Calculated properties

Crystal & Case & Functional & Result \\
\hline
the reactant complex of the gas-phase protolysis TiHF3 + H2 → TiH2F2 + HF & singlet & ωB97X-D3(BJ) & length of the Ti–F bond that is cleaved in the reaction 1.75 Å; Mayer bond index of the Ti-F bond that the reaction cleaves 0.97; H···H separation for the bond broken by the reaction 0.76 Å; Mayer BO for the H-H bond that undergoes cleavage 0.96; Ti-H internuclear distance for the bond formed in going from reactants to products 2.94 Å; Mayer bond index of the Ti-H bond that the reaction creates 0.04 \\
the transition state of the gas-phase ligand exchange TiF4 + SiCl(CH3)3 → TiClF3 + SiF(CH3)3 & singlet path & ωB97X-D3(BJ) & d(Ti–F) of the breaking bond 1.97 Å; Ti-F Mayer bond order (breaking bond) 0.43; d(Si–Cl) of the breaking bond 2.49 Å; Si-Cl Mayer bond order (breaking bond) 0.46; r(Ti–Cl) for the bond being formed 2.36 Å; Ti–Cl Mayer bond order (forming bond) 0.70 \\
gas-phase protonolysis TS for Ti(OH)$_2$F$_2$ + H$_2$O → Ti(OH)$_3$F + HF & singlet path & ωB97X-D3(BJ) & d(Ti–F) of the breaking bond 2.21 Å; Ti-F Mayer bond order (breaking bond) 0.39; d(H–O) of the breaking bond 1.22 Å; H-O Mayer bond order (breaking bond) 0.44; r(Ti–O) for the bond being formed 1.97 Å; Ti–O Mayer bond order (forming bond) 0.67 \\
gas-phase protonolysis TS for Ti(NH$_2$)$_3$F + NH$_3$ → Ti(NH$_2$)$_4$ + HF & singlet path & ωB97X-D3(BJ) & d(Ti–F) of the breaking bond 2.52 Å; Ti-F Mayer bond order (breaking bond) 0.25; d(H–N) of the breaking bond 1.43 Å; H-N Mayer bond order (breaking bond) 0.29; r(Ti–N) for the bond being formed 2.01 Å; Ti–N Mayer bond order (forming bond) 0.80 \\